Simulation summary

rhombohedral Hf8C5 [#166], +2% biaxial strain in the (0001) plane, other dimensions held
functional: PBEsol
density of states within about 0.4 eV of the Fermi energy: 0.410 states/eV per atom
strain-induced change in total energy: 15.97 meV atom⁻¹
average in-plane normal stress (+ tensile, − compressive): 8.598 GPa

hexagonal TiMg7 [#187], -0.75% biaxial strain in the (0001) plane
functional: SevenNet-l3i5 (machine-learned potential)
strain-induced change in total energy: 0.623 meV atom⁻¹
average in-plane normal stress (+ tensile, − compressive): -0.612 GPa

Sn4S3Se, isolated sheet, +0.75% biaxial strain in its plane
functional: HSE06@PBE
remark: doubtful
conduction band minimum below the vacuum level: 3.17 eV

tetragonal Mg3SSe2 [#119]
functional: PBEsol
frequency of the lowest Γ-point optical mode (negative values denote imaginary frequencies): 67.56 cm⁻¹
average electronic part of the relative permittivity: 4.542
orientationally averaged refractive index in the long-wavelength limit: 2.131
signed birefringence (nε − nω): 0.001

Al5P2As2Sb [I-4m2]
functional: MACE-MPA-0 (machine-learned potential)
frequency of the lowest Γ-point optical mode (negative values denote imaginary frequencies): 66.80 cm⁻¹

HfTiGeSi3 [C2], -0.8% biaxial strain in the (010) plane
functional: PBE
cell length a: 4.957 Å
lattice parameter b: 8.585 Å
length of lattice vector c: 5.019 Å
calculated density: 6.842 g cm⁻³
mean nearest-neighbour distance: 2.597 Å
shortest Ge–neighbor distance in the first coordination shell: 2.591 Å

LaNi3Sn2 [P6/mmm]
functional: PET-OMat-S (machine-learned potential)
frequency of the lowest Γ-point optical mode (negative values denote imaginary frequencies): -50.94 cm⁻¹

monoclinic GaIn3Cu4O8 [#10], +3% uniaxial strain along [100]
functional: LDA
remark: doubtful: the gap is so narrow that the bands may be inverted
electron effective mass: 0.47 m_e